DFT results

compound	space group	functional	heat of formation [eV/atom]
MgZr3N4	P63/mmc	GGA-PBEsol	-1.73
BiSbTe3	R3m	r2SCAN+rVV10	-0.20
GaAl2SI5	P-1	r²SCAN	-0.77
PbTi2O6	C2/m	r2SCAN+rVV10	-2.58
Li2Zn2InGaP4	Pmm2	HSE	-0.52
Ca3HgTi4O12	P42212	r2SCANh	-3.13
Ag2Hg3Ge3S6	I-4m2	r2SCAN+rVV10	-0.17
MoSi2N4	P63/mmc	r²SCAN	-1.10
AgBeCdInPo4	I-4	r²SCAN	-0.20
AgMg2InS4	Cmmm	HSE	-1.00
RbTeO3	I4mm	r²SCAN	-1.34
TlMoS2	P63/mmc	rev-vdW-DF2	-0.66
ZrTi	P-6m2	r²SCAN	0.10
Ba4ScCrMo2O12	R-3m	r²SCAN	-2.92
YBi3O6	Ia-3	HSE	-1.67
V2SnC MAX phase	-	r²SCAN	-0.39